a-SiO2 with a surface OH coverage of 4.1 per nm², reaction O-H* + MoO2Cl2 → O-MoO2Cl* + HCl at a full inhibitor layer of acetylacetone (enol) (bound by Hacac → C5H7O2* + H*; 0.7 per nm²), 1.45 nm² cell, gas at 10 Pa by transition-state theory on ωB97M-V//r2SCAN+rVV10 (remark: not checked against measurements; one patch of a glass that a learned potential made; the slab has a lower form; with estimated vibrations) => Arrhenius activation energy of the reaction from the adsorbed state at 400 °C 0.71 eV, log10 of the forward rate constant from the adsorbed state (s⁻¹) at 400 °C 7.0, log k_b (base 10, backward reaction, s⁻¹) at 400 °C 9.1, Arrhenius-form activation energy for release of the gaseous product from the surface at 400 °C 0.29 eV, 400 °C desorption rate constant of the gaseous product, as log10(k/s⁻¹) 12.9, log10 of the reaction probability at 400 °C -3.5